{"compound": "MgSbSe2I", "space_group": "C2/m", "system": "(100) surface, 19.8 Å film", "method": "r²SCAN", "electron affinity (EA) [eV]": 4.5}
{"compound": "orthorhombic NaNiO2 (sodium nickel oxide)", "space_group": "Pmmn", "system": "(010)-oriented surface, slab thickness = 9.0 Å", "method": "PBEsol", "electron affinity (EA) [eV]": 3.9}
{"compound": "monoclinic Ba2HgO2Br2(010) slab", "space_group": "C2/m", "system": "slab thickness = 8.5 Å", "method": "HSE06", "electron affinity (EA) [eV]": 1.7}
{"compound": "Hg2Zn2SeTe3", "space_group": "P3m1", "system": "(11-20) surface, 10.9 Å film", "method": "r²SCAN", "electron affinity (EA) [eV]": 4.2}
{"compound": "HfSn2S3Se3", "system": "substitutional Pb impurity at the Sn site (next to 4 S and 2 Se) in a sheet, 25% Pb doping", "method": "r2SCAN+rVV10", "electron affinity (EA) [eV]": 6.0}
{"compound": "Cs2In2As2S", "system": "slab cut parallel to the (110) plane, approximately 12 Å thick, indexed in the ordered unit cell, with Tl on the outermost Cs sites", "method": "r²SCAN", "electron affinity (EA) [eV]": 3.4}
{"compound": "monoclinic Ag2GeS3(010) slab", "space_group": "Cc", "system": "slab thickness = 6.0 Å", "method": "rev-vdW-DF2", "electron affinity (EA) [eV]": 4.5}
{"compound": "monoclinic Sc3MoN4 (scandium molybdenum nitride)", "space_group": "P2/c", "system": "(010)-oriented surface, slab thickness = 12.4 Å", "method": "HSE12", "electron affinity (EA) [eV]": 1.6}
{"compound": "double perovskite Ca2AlNbO6(010) slab", "system": "slab thickness = 5.4 Å", "method": "PBEsol", "electron affinity (EA) [eV]": 1.8}
{"compound": "monoclinic HfO2 (hafnium oxide)", "space_group": "C2/m", "system": "(010)-oriented surface, slab thickness = 11.8 Å", "method": "LDA", "electron affinity (EA) [eV]": 3.1, "expt.": "HfO2 (phase not stated): electron affinity = 2.7 eV"}
{"compound": "ZnAlPS", "space_group": "R3m", "system": "(11-20) surface, 17.2 Å film", "method": "r2SCAN+D3(BJ)-ATM", "electron affinity (EA) [eV]": 3.8}
{"compound": "CuPt-ordered In0.5Ga0.5Sb(11-20) slab", "system": "slab thickness = 6.7 Å", "method": "LDA", "electron affinity (EA) [eV]": 4.7}